Relaxed structures from a DFT study of interstitial Cu at the Sb core of the 90° Shockley partial in GaSb (F-43m)

They can include metastable forms and reference structures, such as a clean host or a free molecule. Learned potentials proposed many of the starting structures, and made any amorphous part.

The defect in the dipole's cell (CuGa288Sb288, charge +3), relaxed in r2SCAN:
577
Lattice="21.2393 -21.3152 0.0118 23.7565 21.3152 -0.032 0 0 17.3492" pbc="T T T"
Sb 22.124 -18.204 0.012
Ga 24.602 -17.306 0.013
Sb 24.486 -14.649 0.008
Ga 19.49 -13.743 0.011
Ga 26.954 -13.719 0.003
Sb 11.883 -11.089 0.015
Sb 19.445 -11.081 0.008
Sb 26.917 -11.077 0
Ga 21.953 -10.204 0.005
Sb 29.424 -7.568 -0.004
Sb 21.982 -7.543 0.006
Ga 24.489 -6.658 0.002
Ga 31.917 -6.713 0.015
Ga 9.31 -6.62 0.014
Ga 16.983 -6.644 -0.001
Sb 31.963 -4.06 0.012
Sb 9.219 -3.953 0.018
Sb 24.603 -3.996 0.002
Ga 4.156 -3.103 0.018
Ga 19.652 -3.108 0
Ga 27.111 -3.105 -0.008
Sb 20.005 -0.459 -0.001
Ga 1.235 0.453 0.034
Sb 22.846 3.105 -0.008
Sb 38.368 3.067 -0.011
Sb 15.52 3.229 0.001
Ga 25.364 4.016 -0.017
Ga 40.863 4.026 -0.017
Ga 17.996 4.054 -0.001
Sb 33.096 6.619 0.008
Sb 18.069 6.687 0.007
Sb 25.497 6.673 -0.006
Ga 35.633 7.533 -0.02
Ga 20.553 7.563 -0.003
Ga 28.016 7.556 -0.008
Sb 13.123 10.179 -0.013
Sb 20.579 10.21 0.004
Sb 28.063 10.219 -0.005
Ga 15.61 11.04 0.026
Ga 23.065 11.109 -0.008
Ga 30.579 11.105 0.003
Sb 23.028 13.767 -0.008
Sb 30.559 13.775 -0.007
Ga 18.059 14.568 -0.012
Ga 25.522 14.658 -0.012
Sb 25.414 17.318 -0.017
Ga 20.41 18.181 -0.016
Sb 3.775 -0.446 0.098
Ga 8.598 0.434 0.082
Sb 15.585 13.679 0.067
Ga 34.461 -3.268 0.18
Ga 14.949 0.668 0.331
Sb 35.031 -0.687 0.674
Ga 12.659 0.658 1.339
Sb 37.649 -0.655 1.932
Sb 13.23 -3.859 2.006
Sb 11.877 3.148 2.027
Sb 30.626 -11.102 2.147
Ga 13.176 -6.549 2.095
Ga 15.856 -3.047 2.142
Sb 31.066 -0.524 2.127
Sb 23.719 -0.444 2.148
Ga 26.265 0.459 2.089
Ga 42.518 0.474 2.141
Sb 26.609 3.107 2.142
Ga 29.165 3.981 2.132
Ga 7.037 4.056 2.122
Ga 14.291 4.14 2.133
Sb 36.907 6.6 2.141
Ga 9.419 7.584 2.103
Ga 24.128 18.195 2.149
Sb 18.396 -18.19 2.174
Ga 20.886 -17.289 2.181
Sb 20.752 -14.637 2.176
Sb 28.187 -14.621 2.154
Ga 15.68 -13.774 2.175
Ga 23.245 -13.754 2.173
Sb 15.658 -11.091 2.169
Sb 23.198 -11.098 2.171
Ga 33.126 -10.29 2.163
Ga 10.627 -10.159 2.188
Ga 18.182 -10.199 2.179
Ga 25.688 -10.206 2.172
Sb 33.111 -7.661 2.168
Sb 25.71 -7.554 2.17
Sb 10.638 -7.462 2.179
Sb 18.213 -7.528 2.185
Ga 20.74 -6.656 2.176
Ga 28.204 -6.683 2.162
Sb 5.46 -3.966 2.195
Sb 20.862 -3.991 2.183
Sb 28.287 -4.026 2.163
Ga 38.018 -3.274 2.171
Ga 30.783 -3.186 2.181
Ga 23.387 -3.095 2.168
Ga 7.97 -3.025 2.228
Sb 16.407 -0.429 2.242
Ga 18.898 0.448 2.199
Ga 5.084 0.459 2.249
Sb 4.597 3.103 2.171
Sb 19.148 3.103 2.171
Sb 34.335 3.076 2.187
Ga 37 3.906 2.153
Ga 21.642 4.001 2.165
Sb 21.764 6.657 2.166
Sb 29.286 6.651 2.156
Sb 14.351 6.751 2.172
Ga 31.825 7.523 2.179
Ga 16.848 7.556 2.175
Ga 24.26 7.564 2.163
Sb 16.854 10.191 2.191
Sb 24.306 10.224 2.165
Sb 31.868 10.215 2.172
Ga 19.333 11.082 2.171
Ga 26.81 11.118 2.162
Sb 19.295 13.73 2.17
Sb 26.791 13.782 2.16
Ga 21.77 14.635 2.161
Ga 29.3 14.682 2.166
Sb 21.657 17.29 2.151
Sb 23.78 20.855 2.16
Ga 35.589 -6.825 2.276
Sb 35.571 -4.187 2.359
Sb 7.671 -0.362 2.414
Ga 33.506 0.421 2.481
Sb 12.669 -0.379 3.871
Ga 12.075 -2.977 4.226
Sb 41.234 -0.466 4.249
Ga 38.661 0.454 4.216
Ga 10.677 4.099 4.227
Sb 24.479 -14.652 4.343
Sb 16.976 -14.644 4.341
Ga 19.487 -13.755 4.343
Ga 26.96 -13.767 4.338
Sb 19.447 -11.094 4.341
Sb 26.905 -11.12 4.336
Ga 29.389 -10.255 4.322
Ga 14.402 -10.152 4.329
Ga 21.955 -10.214 4.339
Sb 21.986 -7.553 4.338
Sb 29.38 -7.62 4.331
Sb 14.414 -7.46 4.303
Ga 31.882 -6.85 4.338
Ga 24.488 -6.659 4.336
Sb 31.868 -4.224 4.34
Sb 24.603 -4.001 4.332
Ga 19.618 -3.085 4.348
Ga 27.106 -3.113 4.331
Sb 27.367 -0.455 4.301
Ga 29.857 0.437 4.251
Ga 1.252 0.462 4.33
Sb 15.44 3.101 4.279
Sb 22.862 3.106 4.331
Sb 30.381 3.067 4.333
Sb 38.342 3.098 4.31
Sb 8.204 3.222 4.324
Ga 17.925 3.983 4.332
Ga 25.382 4.012 4.32
Ga 32.94 4.044 4.303
Ga 40.865 4.013 4.304
Sb 18.038 6.638 4.342
Sb 10.654 6.73 4.258
Sb 25.512 6.675 4.325
Ga 20.527 7.53 4.333
Ga 35.673 7.525 4.33
Ga 13.129 7.593 4.338
Ga 28.03 7.57 4.321
Sb 13.117 10.217 4.343
Sb 20.564 10.184 4.334
Sb 28.087 10.241 4.325
Ga 23.05 11.093 4.333
Ga 30.609 11.148 4.334
Sb 23.016 13.751 4.33
Sb 30.623 13.836 4.327
Ga 18.059 14.587 4.348
Ga 25.508 14.643 4.326
Sb 25.39 17.301 4.319
Ga 20.417 18.196 4.316
Sb 22.13 -18.2 4.35
Ga 24.608 -17.301 4.351
Sb 11.888 -11.094 4.353
Ga 16.959 -6.606 4.352
Ga 9.391 -6.501 4.356
Sb 39.224 -4.079 4.364
Sb 17.047 -3.933 4.362
Sb 9.414 -3.79 4.358
Ga 4.123 -3.116 4.351
Sb 3.76 -0.456 4.353
Sb 19.984 -0.437 4.42
Ga 15.153 0.43 4.392
Ga 22.532 0.454 4.356
Sb 33.104 6.678 4.403
Ga 15.619 11.028 4.368
Sb 15.603 13.659 4.41
Ga 34.288 -3.308 4.515
Cu 33.851 1.78 4.471
Ga 8.785 0.655 4.68
Sb 33.761 -0.7 5.233
Ga 11.068 0.643 5.692
Sb 31.085 -0.673 6.306
Sb 37.691 -0.52 6.45
Ga 42.498 0.458 6.423
Sb 11.825 3.132 6.375
Ga 9.428 7.572 6.445
Sb 18.367 -18.203 6.514
Ga 20.865 -17.304 6.518
Sb 20.739 -14.648 6.517
Sb 28.185 -14.613 6.522
Ga 23.236 -13.767 6.515
Ga 15.713 -13.74 6.51
Sb 15.675 -11.07 6.494
Sb 23.187 -11.11 6.512
Sb 30.629 -11.105 6.489
Ga 33.118 -10.258 6.523
Ga 10.626 -10.165 6.523
Ga 18.196 -10.195 6.508
Ga 25.677 -10.224 6.503
Sb 25.691 -7.573 6.507
Sb 33.109 -7.628 6.533
Sb 10.637 -7.47 6.521
Sb 18.228 -7.532 6.503
Ga 20.751 -6.658 6.505
Ga 28.184 -6.722 6.504
Ga 13.171 -6.553 6.492
Sb 28.238 -4.078 6.509
Sb 5.433 -3.998 6.51
Sb 20.875 -3.998 6.502
Sb 13.218 -3.861 6.479
Ga 30.725 -3.284 6.499
Ga 37.978 -3.181 6.515
Ga 23.399 -3.102 6.504
Ga 7.933 -3.05 6.507
Sb 23.742 -0.452 6.514
Ga 26.247 0.478 6.495
Sb 4.595 3.118 6.51
Sb 19.125 3.092 6.506
Sb 26.604 3.121 6.497
Ga 14.309 4.001 6.464
Ga 21.633 3.988 6.496
Ga 29.147 4.015 6.498
Ga 37.082 3.986 6.513
Ga 7.048 4.068 6.519
Sb 21.758 6.65 6.502
Sb 14.331 6.651 6.487
Sb 29.271 6.675 6.5
Sb 36.959 6.653 6.504
Ga 16.818 7.521 6.51
Ga 24.259 7.55 6.495
Sb 16.844 10.164 6.532
Sb 24.302 10.211 6.499
Sb 31.86 10.235 6.513
Ga 19.329 11.053 6.503
Ga 26.807 11.1 6.496
Sb 19.303 13.7 6.501
Sb 26.779 13.763 6.492
Ga 21.768 14.641 6.497
Ga 29.286 14.655 6.49
Sb 21.661 17.301 6.489
Ga 24.135 18.206 6.488
Sb 23.804 20.869 6.465
Ga 35.591 -6.792 6.576
Sb 35.567 -4.151 6.646
Ga 15.811 -3.009 6.553
Sb 7.339 -0.433 6.614
Ga 4.86 0.458 6.556
Ga 18.673 0.45 6.58
Ga 31.799 7.558 6.56
Sb 16.072 -0.35 6.735
Sb 34.577 3.003 6.669
Ga 35.295 0.443 7.09
Sb 11.065 -0.414 8.206
Sb 14.444 -7.514 8.639
Ga 11.723 -3.008 8.553
Sb 27.524 -0.461 8.603
Sb 41.4 -0.47 8.632
Ga 30.096 0.447 8.578
Ga 38.918 0.428 8.572
Sb 30.441 3.086 8.633
Ga 10.693 4.082 8.558
Sb 10.645 6.71 8.612
Sb 22.123 -18.204 8.688
Ga 24.601 -17.307 8.688
Sb 24.486 -14.65 8.683
Sb 16.977 -14.636 8.685
Ga 19.486 -13.746 8.687
Ga 26.954 -13.719 8.678
Sb 11.882 -11.097 8.693
Sb 19.443 -11.084 8.684
Sb 26.917 -11.077 8.676
Ga 14.406 -10.192 8.667
Ga 21.951 -10.206 8.68
Ga 29.411 -10.215 8.658
Sb 29.424 -7.569 8.673
Sb 21.98 -7.545 8.681
Ga 24.487 -6.659 8.678
Ga 31.916 -6.711 8.695
Ga 9.309 -6.62 8.69
Ga 16.982 -6.646 8.674
Sb 31.965 -4.059 8.7
Sb 39.217 -4.112 8.66
Sb 9.219 -3.953 8.692
Sb 17.102 -3.983 8.669
Sb 24.601 -3.997 8.679
Ga 4.155 -3.102 8.692
Ga 19.651 -3.108 8.675
Ga 27.109 -3.105 8.675
Sb 20.005 -0.459 8.675
Ga 1.234 0.453 8.707
Ga 22.516 0.458 8.658
Sb 8.268 3.11 8.659
Sb 22.852 3.105 8.669
Sb 38.362 3.057 8.682
Sb 15.52 3.229 8.674
Ga 33.029 3.901 8.733
Ga 25.372 4.015 8.668
Ga 40.857 4.021 8.666
Ga 17.996 4.055 8.673
Sb 33.101 6.595 8.689
Sb 18.069 6.688 8.68
Sb 25.498 6.672 8.671
Ga 13.133 7.549 8.65
Ga 35.631 7.524 8.666
Ga 20.553 7.564 8.671
Ga 28.017 7.554 8.676
Sb 13.123 10.178 8.66
Sb 20.578 10.212 8.677
Sb 28.064 10.218 8.671
Ga 15.608 11.045 8.696
Ga 23.064 11.109 8.667
Ga 30.58 11.103 8.686
Sb 15.582 13.685 8.737
Sb 23.027 13.767 8.665
Sb 30.559 13.773 8.669
Ga 18.06 14.563 8.662
Ga 25.521 14.658 8.663
Sb 25.412 17.318 8.657
Ga 20.411 18.179 8.66
Sb 3.774 -0.445 8.771
Ga 8.598 0.434 8.755
Ga 34.467 -3.279 8.88
Ga 14.95 0.668 9.005
Sb 35.014 -0.721 9.475
Ga 12.659 0.659 10.013
Sb 37.664 -0.678 10.627
Sb 13.23 -3.86 10.68
Sb 11.876 3.148 10.701
Sb 28.186 -14.622 10.828
Ga 23.244 -13.754 10.848
Sb 15.652 -11.103 10.845
Sb 23.198 -11.098 10.845
Sb 30.625 -11.105 10.822
Ga 33.126 -10.296 10.837
Ga 25.688 -10.205 10.847
Sb 33.113 -7.669 10.842
Sb 25.711 -7.552 10.845
Ga 28.205 -6.679 10.838
Ga 13.175 -6.55 10.769
Sb 28.297 -4.022 10.84
Ga 23.385 -3.096 10.844
Ga 15.856 -3.047 10.817
Sb 31.102 -0.505 10.806
Sb 23.716 -0.444 10.826
Ga 26.261 0.461 10.773
Ga 42.524 0.473 10.82
Sb 4.597 3.102 10.846
Sb 19.148 3.104 10.844
Sb 26.627 3.107 10.824
Ga 36.939 3.864 10.835
Ga 21.642 4.002 10.84
Ga 29.192 3.977 10.836
Ga 7.037 4.055 10.796
Ga 14.291 4.14 10.807
Sb 29.292 6.648 10.834
Sb 36.887 6.571 10.828
Sb 21.764 6.658 10.841
Sb 14.351 6.751 10.845
Ga 9.419 7.582 10.777
Ga 16.847 7.558 10.847
Ga 24.26 7.564 10.839
Sb 24.306 10.224 10.839
Sb 31.87 10.2 10.846
Ga 19.333 11.081 10.846
Ga 26.81 11.118 10.837
Sb 19.295 13.728 10.847
Sb 26.79 13.782 10.835
Ga 21.77 14.634 10.836
Ga 29.299 14.683 10.84
Sb 21.657 17.289 10.828
Ga 24.128 18.194 10.824
Sb 23.784 20.854 10.835
Sb 18.393 -18.193 10.855
Ga 20.884 -17.29 10.857
Sb 20.751 -14.638 10.852
Ga 15.66 -13.79 10.852
Ga 10.624 -10.162 10.864
Ga 18.175 -10.206 10.854
Sb 10.637 -7.464 10.853
Sb 18.21 -7.533 10.86
Ga 20.737 -6.659 10.852
Sb 5.459 -3.966 10.869
Sb 20.86 -3.993 10.859
Ga 38.018 -3.297 10.854
Ga 30.79 -3.164 10.868
Ga 7.97 -3.025 10.902
Sb 16.406 -0.429 10.917
Ga 18.898 0.448 10.874
Ga 5.083 0.458 10.922
Sb 34.287 3.009 10.944
Ga 31.837 7.504 10.871
Sb 16.853 10.193 10.862
Ga 35.592 -6.836 10.955
Sb 35.571 -4.207 11.059
Sb 7.671 -0.362 11.087
Ga 33.537 0.454 11.318
Sb 12.669 -0.379 12.546
Ga 12.074 -2.977 12.9
Sb 41.243 -0.466 12.928
Ga 29.863 0.446 12.918
Ga 38.676 0.455 12.889
Ga 10.678 4.098 12.901
Sb 10.653 6.728 12.932
Sb 22.131 -18.201 13.024
Ga 24.609 -17.302 13.025
Sb 24.479 -14.653 13.017
Sb 16.972 -14.647 13.015
Ga 19.483 -13.757 13.017
Ga 26.959 -13.769 13.012
Sb 11.884 -11.103 13.025
Sb 19.446 -11.096 13.016
Sb 26.904 -11.122 13.011
Ga 29.387 -10.259 12.996
Ga 14.395 -10.156 13.002
Ga 21.954 -10.214 13.014
Sb 21.986 -7.554 13.013
Sb 29.378 -7.626 13.005
Sb 14.412 -7.463 12.976
Ga 31.879 -6.858 13.01
Ga 24.487 -6.659 13.01
Ga 16.957 -6.608 13.025
Ga 9.391 -6.501 13.03
Sb 31.88 -4.24 13.008
Sb 39.229 -4.085 13.047
Sb 24.604 -4.001 13.006
Sb 17.045 -3.935 13.036
Sb 9.414 -3.79 13.032
Ga 4.124 -3.117 13.026
Ga 19.616 -3.086 13.022
Ga 27.106 -3.111 13.003
Sb 3.762 -0.457 13.028
Sb 27.376 -0.455 12.976
Ga 1.255 0.462 13.006
Ga 22.529 0.455 13.032
Sb 15.439 3.101 12.953
Sb 22.863 3.106 13.005
Sb 30.429 3.062 13.022
Sb 38.324 3.096 12.989
Sb 8.204 3.221 12.998
Ga 17.924 3.985 13.005
Ga 25.384 4.011 12.991
Ga 40.848 4.01 12.979
Sb 18.036 6.64 13.016
Sb 25.513 6.674 13
Ga 20.526 7.531 13.007
Ga 35.629 7.514 13.003
Ga 13.129 7.591 13.013
Ga 28.034 7.568 12.996
Sb 13.117 10.214 13.017
Sb 20.563 10.184 13.009
Sb 28.088 10.24 12.999
Ga 15.621 11.02 13.044
Ga 23.049 11.093 13.008
Ga 30.611 11.145 13.004
Sb 23.016 13.751 13.005
Sb 30.624 13.834 12.999
Ga 18.061 14.583 13.027
Ga 25.508 14.643 13
Sb 25.391 17.301 12.994
Ga 20.418 18.196 12.993
Sb 19.982 -0.437 13.095
Ga 15.153 0.43 13.066
Ga 33.045 3.909 13.112
Sb 33.091 6.601 13.072
Sb 15.607 13.648 13.087
Ga 34.29 -3.297 13.214
Ga 8.785 0.655 13.354
Sb 33.791 -0.704 13.755
Ga 11.068 0.643 14.367
Sb 31.137 -0.678 14.939
Sb 11.825 3.132 15.05
Sb 37.676 -0.506 15.113
Ga 42.505 0.46 15.097
Ga 14.308 4.001 15.139
Ga 29.149 4.011 15.149
Ga 9.428 7.57 15.12
Sb 23.808 20.869 15.141
Sb 18.369 -18.202 15.183
Ga 20.866 -17.302 15.19
Sb 20.741 -14.647 15.19
Sb 28.185 -14.614 15.197
Ga 23.237 -13.766 15.189
Ga 15.71 -13.735 15.181
Sb 15.676 -11.066 15.167
Sb 23.188 -11.109 15.186
Sb 30.629 -11.108 15.163
Ga 33.118 -10.261 15.197
Ga 10.624 -10.164 15.191
Ga 18.197 -10.193 15.181
Ga 25.677 -10.222 15.177
Sb 25.693 -7.572 15.18
Sb 33.11 -7.633 15.204
Sb 10.637 -7.469 15.194
Sb 18.229 -7.53 15.177
Ga 20.751 -6.657 15.179
Ga 28.186 -6.718 15.176
Ga 13.171 -6.553 15.165
Sb 28.246 -4.074 15.178
Sb 5.434 -3.999 15.185
Sb 20.875 -3.997 15.176
Sb 13.218 -3.86 15.153
Ga 30.733 -3.28 15.153
Ga 37.967 -3.175 15.186
Ga 23.399 -3.101 15.176
Ga 7.933 -3.05 15.181
Ga 15.81 -3.009 15.227
Sb 23.744 -0.452 15.188
Ga 4.861 0.457 15.232
Ga 26.25 0.478 15.163
Sb 4.596 3.117 15.185
Sb 19.123 3.093 15.179
Sb 26.605 3.122 15.169
Ga 21.63 3.988 15.167
Ga 37.05 4.001 15.192
Ga 7.048 4.067 15.194
Sb 21.758 6.65 15.176
Sb 14.33 6.65 15.163
Sb 29.277 6.673 15.173
Sb 36.956 6.665 15.167
Ga 16.818 7.519 15.187
Ga 24.259 7.55 15.167
Ga 31.809 7.556 15.201
Sb 16.845 10.161 15.21
Sb 24.303 10.211 15.173
Sb 31.86 10.234 15.183
Ga 19.329 11.051 15.18
Ga 26.807 11.101 15.168
Sb 19.305 13.698 15.18
Sb 26.78 13.764 15.167
Ga 21.769 14.64 15.173
Ga 29.287 14.654 15.163
Sb 21.664 17.301 15.165
Ga 24.137 18.206 15.164
Ga 35.596 -6.809 15.255
Sb 35.57 -4.176 15.32
Sb 7.34 -0.434 15.29
Ga 18.671 0.451 15.254
Sb 34.527 3.066 15.278
Sb 16.071 -0.349 15.41
Ga 35.25 0.499 15.599
Sb 11.065 -0.414 16.881
Ga 11.723 -3.008 17.228
Ga 30.117 0.437 17.211
Ga 38.915 0.437 17.23
Ga 10.693 4.082 17.234
Ga 14.408 -10.188 17.339
Ga 29.411 -10.215 17.331
Sb 14.445 -7.511 17.312
Sb 39.214 -4.104 17.33
Sb 17.103 -3.982 17.343
Sb 27.535 -0.462 17.268
Sb 41.396 -0.467 17.301
Ga 22.516 0.458 17.33
Sb 8.268 3.11 17.334
Sb 30.434 3.083 17.296
Ga 33.007 3.93 17.325
Sb 10.645 6.709 17.287
Ga 13.133 7.55 17.327
Sb 16.981 -14.63 17.354
